NaYTl₂Cl₆ [No. 148] by HISS → computed band gap 5.7 eV
Hf2AlC MAX phase [P63/mmc], (10-10) surface, 11.2 Å film by PBEsol → surface energy 2.6 J/m²
CdCN₂ [No. 166], vanadium-for-Cd substitution, 6.25% V substitution by r2SCAN → computed gap between filled and empty levels 1.108 eV
KYO₂(112̄0) slab [No. 194], film thickness 5.1 Å by LDA → electron affinity 1.6 eV
Mg2GeSiO6 [P21/c], neutral Si vacancy, 40-atom cell by r²SCAN+D3(BJ) → net spin moment of the cell 4 μB, largest spin moment on one atom 0.562 μB
Sr2Ga3 [Fdd2], Al substituting for Ga (10-fold site), 1 in 18 by PBEsol → density of states within about 0.4 eV of the Fermi level 0.536 states/eV per atom
Ir₄CuAl₅ [No. 123] by rev-vdW-DF2 (remark: doubtful: it includes the strain energy of another functional's geometry) → formation energy -0.7 eV per atom
CrRu₂ [No. 62] by LDA → density of states within about 0.4 eV of the Fermi level 0.876 states/eV per atom
CaCuZnAl [No. 160], V_Ca⁰, 32-site supercell by HSE06 → density of states within about 0.4 eV of the Fermi level 0.312 states/eV per atom
Pd₃Te₄ [No. 141], Cu_Pd (4-fold site), 1 in every 12 substituted by AM05 → density of states within about 0.4 eV of the Fermi level 0.567 states/eV per atom
α′-CoFe, Be_Co, 1 in every 16 substituted by PBEsol+DMFT → largest lasting moment of a d shell in the paramagnet 2.397 μB, largest instantaneous moment of a d shell 2.669 μB
LiBaBi [P4/nmm], (100) surface, 10.0 Å film by HISS → computed band gap 1.0 eV
TiRu, (110)-cut slab, thickness: approx. 9 Å by PBEsol → density of states within about 0.2 eV of the Fermi level 0.698 states/eV per atom
CuMn₄GaSe₈ [No. 119], Ni_Mn, 1 in every 8 substituted by PBEsol+DMFT → largest lasting moment of a d shell in the paramagnet 3.717 μB, largest instantaneous moment of a d shell 3.873 μB
SrCaI4 [P2/m], sheet, 1 layer by HISS+SOC → ionization potential 7.5 eV
Be₂SnSiP₄(100) slab [No. 82], film thickness 13.1 Å by LDA → ionization potential 5.0 eV
NaCrSe₂ [No. 160], S_Se (site 2 of 2), 1 in every 14 substituted by PBEsol → net spin moment of the cell 21 μB, largest spin moment on one atom 2.942 μB
VCo₂ [No. 12] by PBEsol → net magnetic moment 0.4 μB per atom
Ti₈N₄O [No. 115], V_Ti⁰ (next to 1 N and 2 O), 26-atom simulation cell, with respect to the elemental phases by revTPSS (remark: doubtful: it includes the strain energy of another functional's geometry) → formation energy 2.8 eV
YAgOSe(112̄0) slab [No. 166], film thickness 3.9 Å by r²SCAN+rVV10 → ionization potential 5.4 eV
Ga₇AlTe₄Se₄ [No. 156], V_Ga⁰ (site 3 of 7), 48-atom simulation cell, with respect to the elemental phases by r²SCAN+D3(BJ) → formation energy 1.9 eV
Bi2Sb2STe5 [P2/m] by r²SCAN+rVV10 (remark: doubtful: the gap is so narrow that the bands may be inverted) → hole mass (harmonic mean over directions) 0.106 m_e
TaWS₂Te₂ [No. 187], P_Te, 1 in every 8 substituted by vdW-DF → density of states within about 0.4 eV of the Fermi level 0.527 states/eV per atom
Pd₂PtGe₂(010) slab [No. 36], film thickness 20.4 Å by r2SCAN → work function 4.6 eV